1. Pca2₁ HfO$_{2}$ with Lu on 3.12% and Nb on 3.12% of the cation sites, stress-free boundary conditions, one quasirandom Hf$_{30}$LuNbO$_{64}$ simulation cell, whole-cell polarization switching that swaps polar and spacer layers: r²SCAN (remark: not checked against measurements) energy of the reversed state relative to the start, with the dopants left in place 0.3 meV per formula unit, spontaneous polarization (half the charge switched along c) 52.0 μC/cm²
2. bare, unpassivated NiSi(010) (space group No. 62, Pnma setting, b shortest), F atom (bonded to Mo; 4.3 Å above the adsorbate-free surface's top heavy atom; one of 2 alike) of intact adsorbed MoF6, surface concentration Γ = 0.89 nm⁻²: r²SCAN+rVV10 (remark: the thin slab distorts; the surface is metastable, as it has a lower form; partly dissociated, with a bond stretched by over 18%; at best metastable, as a reacted form is lower) bond length F-Mo 1.86 Å
3. low-density a-InGaZnO$_{4}$ (ρ = 5.53 g/cm³), O atom (bonded to 1 In, 1 Ga and 1 Zn at 1.83 to 2.23 Å), defect-free quenched configuration #3: r²SCAN (remark: such values missed their lab check; a learned potential made the glass) quadrupole coupling C_Q of ¹⁷O -3.38 MHz, field-gradient asymmetry η 0.61
4. Si dangling bond (backed by two O and one Si) with P in place of the Si near the interface of SiO2 on Si(110), at a depth of 1.4 Å in amorphous SiO$_{2}$ from interface 1: TASK (remark: one site in one model; one charge is only metastable; the same calculation in HSE06 missed its lab check) transition level above valence band of Si (+1/0) -0.58 eV
5. amorphous 5:1:6 indium-gallium-zinc oxide, In atom (neighbours O at 2.02, 2.12, 2.14 and 2.39 Å; nearest metal Zn at 2.93 Å; 1.66 Å from the defect) with the most spin in its sphere at an O vacancy (charge +1; the missing O was bonded to 2 In and 2 Zn; nearest metals In at 1.7 Å, In at 2.1 Å, Zn at 2.4 Å, Zn at 2.7 Å and Zn at 2.9 Å): HSE06 on r²SCAN geometries (remark: a learned potential made the glass; it may ionize in a larger cell; this form is never the stable one in HSE06) net s spin on the atom (in its PAW sphere) 0.120 electrons, net p spin on the atom (in its PAW sphere) 0.073 electrons, net d spin on the atom (in its PAW sphere) 0.007 electrons
6. gaseous W(C4H6)(C5H5)(allyl) (C4H6 has SMILES C=CC=C), from the crystal with space group P21/c, 4 formula units per primitive cell, hypothetical packing copied from the Mo analogue: rev-vdW-DF2 dipole moment 1.28 D, mean W-C bond length 2.300 Å
7. amorphous indium-gallium oxide (1:1 In:Ga), O atom (bonded to 1 In and 2 Ga at 1.81 to 2.19 Å), defect-free quenched configuration #3: LAK on r²SCAN geometries (remark: such values missed their lab check; a learned potential made the glass) quadrupole coupling C_Q of ¹⁷O 4.82 MHz
8. reaction Rh(EtCp)(chd)* → Rh(cyclo[C(CHCH3)CHCHCHCH])(chd)* + H* on Rh(211), chd: 1,3-cyclohexadiene: rev-vdW-DF2 (remark: this method missed its lab check) activation barrier from the adsorbed reactant 0.74 eV, energy of the transition state relative to the gas-phase reactant -2.89 eV
9. nickel disilicide (NiSi$_{2}$) in No. 225, shear displacement of 1/2[1-10] across the (111) slip plane, cut at d = 1.56 Å, normal strain ε$_{⊥}$ = +3% (tension positive), with the work term of the constant normal stress included: LDA on r²SCAN geometries (remark: not checked against measurements) unstable stacking fault energy (relaxed only along the normal) 680 mJ/m²
10. disordered RuO2 layer on Ru(0001), with 3.8 OH per nm² (a model of ruthenium's native oxide), reaction BuPO3H2 → O2P(OH)Bu* + H* (by O-H scission; BuPO3H2 = butylphosphonic acid), 1.57 nm² cell: r²SCAN+rVV10 (remark: a structure isn't fully relaxed; one patch of a glass that a learned potential made) Bader charge of the reacting Ru atom at the transition state 1.25 e, Bader charge of the reacting H atom at the transition state 0.65 e
11. aqueous cleavage of the Si-H bond of SiH-H on an edge of a ten-atom cage cut from silicon and capped with H, as on a (100) face (a cluster model of silicon) by HF, 3 additional explicit water molecules, 1 M etchant, associative mechanism: ωB97M-V/SMD//B3LYP-D4 (remark: this method missed its lab check) gas-phase electronic part of the Gibbs energy barrier at 25 °C 78.2 kJ/mol, continuum solvation part of the Gibbs energy barrier at 25 °C -38.8 kJ/mol, zero-point part of the Gibbs energy barrier at 25 °C -8.3 kJ/mol, thermal enthalpy part of the Gibbs energy barrier at 25 °C 3.6 kJ/mol, entropic (-TΔS) part of the Gibbs energy barrier at 25 °C 45.1 kJ/mol
12. Si$_{0.5}$Ge$_{0.5}$(100)-2×1 with one H saturating the dangling bond of each dimer atom, etch step (*Ge)(*GeH)(*Si)SiH + H(g) → (*Ge)(*GeH)SiH2 + *Si• (H• breaking the Si-Si back bond), at a site with one Si that starts bonded to H at 1.49, Si at 2.36, Ge at 2.40 and Ge at 2.45 Å, whose 2.36 Å bond breaks, 1.22 nm² cell: HSE06-D3(BJ)//r²SCAN+rVV10 (remark: not checked against measurements; one random arrangement of the alloy) reaction energy (from the separated reactants to the product) -0.97 eV
13. the reaction SiCl2N(CH3)2* → SiClN(CH3)2* + Cl* on Si-terminated C49-TiSi2(021) (axes a < c < b): harmonic transition-state theory on r²SCAN+rVV10//rev-vdW-DF2 (remark: the same calculation in rev-vdW-DF2 missed its lab check on barriers; the barrier may be too low, as DFT didn't follow the whole path) log10 of the forward rate constant in s⁻¹ (200 °C) 11.4, log10 of the forward rate constant in s⁻¹ (300 °C) 11.5, log10 of the forward rate constant in s⁻¹ (400 °C) 11.7, log10 of the backward rate constant in s⁻¹ (300 °C, per site at unit coverages) 4.7
14. anti-aligned SnS$_{2}$ bilayer in the AbC AcB registry, at 2 GPa vertical pressure, sites listed from the bottom up, capitals for anions: rev-vdW-DF2 (remark: not checked against measurements) electrostatic potential step (vacuum above minus below) 41.0 mV, interlayer shear mode of rigid layers 28.8 cm-1, interlayer breathing mode of rigid layers 46.4 cm-1, mean electrostatic potential at the upper layer's atoms minus the lower's 41.0 mV
15. diffusion of the Sc vacancy along the coincidence interface of Al3Sc(111) with O-terminated α-quartz SiO2(0001), surface cell ratio 3:4, misorientation 30°, ε1 = 1.7% and ε2 = 1.7% in SiO$_{2}$: r²SCAN (remark: this method missed its lab check; an idealized interface; a lower structure may exist) migration barrier (along [10-1]) 2.62 eV, migration barrier (along [-12-1]) 2.62 eV, migration barrier in the easiest direction minus the bulk's -1.26 eV, migration barrier in the easiest direction minus the bulk's, plus the segregation energy -2.53 eV
16. adsorbate-free CoSi$_{2}$(111) cut to expose an intact Si-Co-Si sandwich layer, surface Si atom (bonded to 3 Co, and to N of the adsorbate; 0.1 Å above the adsorbate-free surface's top heavy atom) beside intact adsorbed ZrCp(NMe2)3, surface concentration Γ = 0.91 nm⁻²: PBEsol ΔSCF on r²SCAN+rVV10 geometries (remark: its lab check passed, but had no case like this) core-level Si 2p3/2 binding energy (from the Fermi level, calibrated to one measured line) 99.55 eV, core-level Si 2p3/2 binding-energy shift (relative to the substrate's own line) -0.03 eV
17. attack of HF(aq) that breaks the Si–N bond of Si(NH$_{2}$)$_{2}$(OH)-N(SiH$_{3}$)$_{2}$ (a cluster representing silicon nitride), 3 additional explicit water molecules, 1 M etchant, associative pathway, not the lowest path found: PBE0-D3(BJ)/SMD//B3LYP-D4 (remark: this method missed its lab check; ωB97M-V's Si-N barriers are far below those from measured etch rates) Gibbs energy barrier at 25 °C (largest rise from the reactants or any minimum reached first) 82.2 kJ/mol
18. reaction of HF with Ga(OH)F(H$_{2}$O)–OGa(OH)$_{2}$(H$_{2}$O) (model compound for Ga$_{2}$O$_{3}$) that cleaves the Ga–O linkage in aqueous solution, with 3 extra explicit water molecules and 1 M etchant, route where the new group first attaches to the metal: ωB97M-V/SMD//B3LYP-D4 (remark: this method missed its lab check; includes the metal's uptake of water; the metal may hold too few waters; forms with a further bridge, which can be much lower, were left out) Gibbs energy of the reactant complex relative to the separated reactants (25 °C) 4.8 kJ/mol, Gibbs energy of the first transition state relative to the separated reactants (Ga-F forms and 2 H transfers, 25 °C) 15.8 kJ/mol, Gibbs energy of the intermediate relative to the separated reactants (with the bond whole and a new group other than water on the metal, 25 °C) -43.2 kJ/mol, Gibbs energy of the second transition state relative to the separated reactants (Ga-O breaks, 25 °C) -1.8 kJ/mol, Gibbs energy of the product complex relative to the separated reactants (25 °C) -14.4 kJ/mol
19. pair of neutral Ti and Sb atoms in vacuum, in the lowest electronic state located: scalar-relativistic r²SCAN energy of the next electron configuration found above the lowest (1.4 Å apart) 0.57 eV, energy of the next electron configuration found above the lowest (1.5 Å apart) 0.25 eV, energy of the next electron configuration found above the lowest (1.8 Å apart) 0.25 eV, energy of the next electron configuration found above the lowest (2 Å apart) 0.13 eV, energy of the next electron configuration found above the lowest (2.2 Å apart) 0.04 eV, energy of the next electron configuration found above the lowest (2.4 Å apart) 0.18 eV
20. solid Fe(C8H18N)2 (C8H18N has SMILES CC(C)(C)[N-]C(C)(C)C), molecular crystal, space group P212121, 4 formula units per primitive cell: rev-vdW-DF2 (remark: the crystal's structure is less sure, from a coarse mesh) mean Fe-N bond length 1.875 Å, shortest intermolecular C-H contact 2.77 Å, shortest intermolecular H-H contact 2.26 Å, shortest intermolecular C-C contact 3.55 Å
21. gas-phase dissociative electron attachment e⁻ + BEt → B⁻ + C2H5: B2GP-PLYP-D3(BJ)//ωB97X-D3(BJ) (remark: not checked against measurements) thermochemical threshold energy at 0 K 3.41 eV
22. beta-Si3N4 in P63/m, interstitial C, net spin 0 μB at charge +2 and 1 μB at charge +1: HISS (remark: this method missed its lab check) transition level above valence band (+2/+1) 1.22 eV, transition level below conduction band (+2/+1) 5.41 eV
23. the gas-phase dissociative electron attachment e⁻ + AlH(SMe) → Al(SMe) + H⁻: PBE0-D3(BJ)//ωB97X-D3(BJ) (remark: not checked against measurements) thermochemical threshold energy at 0 K 1.25 eV
24. amorphous gallium-zinc oxide (1:2 Ga:Zn), nearest metal to an H on metal at an O vacancy holding one H (charge +1): LAK ΔSCF on r²SCAN geometries (remark: not checked against measurements; a learned potential made the glass; without the cell's charged background, about 0.2 eV higher per unit of positive charge; some sites include a lasting rearrangement of the glass) core-level Ga 2p binding-energy shift (relative to its element's mean in the defect-free film, mean over 4 sites where that is Ga) 0.08 eV, core-level Ga 2p binding-energy shift (relative to its element's mean in the defect-free film, lowest of 4 sites where that is Ga) -0.07 eV, core-level Ga 2p binding-energy shift (relative to its element's mean in the defect-free film, highest of 4 sites where that is Ga) 0.25 eV
25. gaseous GaH3(OH2)⁻, doublet, in loosely held pieces, anion of: aquatrihydridogallium: ωB97X-D3(BJ) Hirshfeld charge on the Ga atom -0.25 e, Hirshfeld spin population on the Ga atom 0.83
26. gas-phase dissociation BH2(SiMe3) → BH(SiMe3) + H: ωB97M-V//ωB97X-D3(BJ) (remark: not checked against measurements) bond dissociation energy at 0 K 4.30 eV
27. reaction CH3Cl* → CH3* + Cl* on Si-terminated ZrSi2(021) (axes c < a < b): harmonic transition-state theory on rev-vdW-DF2 (remark: this method missed its lab check on barriers) log10 of the forward rate constant in s⁻¹ (200 °C) 9.4, log10 of the forward rate constant in s⁻¹ (300 °C) 10.2, log10 of the forward rate constant in s⁻¹ (400 °C) 10.8, log10 of the backward rate constant in s⁻¹ (300 °C, per site at unit coverages) -10.5, log10 of the reaction probability per collision from the gas (300 °C) -1.5
28. Al$_{4}$Ca (I4/mmm) (001) plane, Al-terminated, no roughness or adsorbates, cut with its top layer 1.53 Å above the next (Al) layer, termination variant 1, primitive surface cell: LAK + Boltzmann transport (remark: the same calculation in r2SCAN missed its lab check on pure metals) diffuseness 1 - p of electron scattering (share of drift momentum lost, 0 if specular) 0.212, added resistivity times thickness per surface of a thick film 4.55 μΩ cm nm, diffuseness 1 - p of electron scattering (share of drift momentum lost, 0 if specular) (before relaxation) 0.214, added resistivity times thickness per surface of a thick film (if it were fully diffuse) 21.44 μΩ cm nm
29. monoclinic zirconia, H in an interstitial position paired with N replacing O, charge -1, spin 1/2, on the O site with 3 Zr at a mean 2.09 Å, about C1 symmetry, nucleus: Zr with 7 O at 2.05 to 2.30 Å, 5.77 Å from the atom with the most spin: HSE06 (remark: not checked against measurements; this charge is never the stable one) quadrupole coupling eQVzz/h of ⁹¹Zr -25.0 MHz, field-gradient asymmetry η 0.25
30. amorphous Al2O3 with 7.2 OH per nm², reaction MoF6 → MoF5* + F* at a full inhibitor layer of acetic acid (bound by AcOH + OH* → C2H3O2* + H2O; 5.4 per nm²), less one molecule per cell,, 1.11 nm² cell, gas at 10 Pa: transition-state theory on optB88-vdW//r²SCAN+rVV10 (remark: not checked against measurements; one patch of a glass that a learned potential made; the reference layer relaxed to a lower form; the slab has a lower form; with estimated vibrations) log10 of the rate constant of the reaction from the adsorbed state in s⁻¹ (400 °C) -2.0
31. reconstruction of the F-bearing fluorinated (10-10) face of hexagonal wurtzite ZnO, with 0.7 O removed per nm² and 2 F put in place of each, removal of one surface atom as ZnF2(g), periodic surface cell, 1.34 nm² in area: r²SCAN+rVV10 (remark: not checked against measurements; a rebuilt layer, which a real surface needn't reach; an upper bound) removal energy (at the easiest site found, with any ligands taken from the surface) 3.29 eV
32. tantalum trialuminide (Al$_{3}$Ta) in No. 139, Al antisite on the Ta site, Al3Ti-type structure: RPBE + defect scattering theory (remark: not checked against measurements; only the initial slope, as a whole at.% may add far less; may not be converged with the cell's size; spin-orbit coupling would change it) residual resistivity in the dilute limit (averaged over directions) 153 μΩ cm per at.%